Within SCAN, Sc₂InGaN₄ (space group Pmm2, No. 25) (biaxially strained by +1% in the (001) plane) is found to have a calculated direct band gap of 2.109 eV.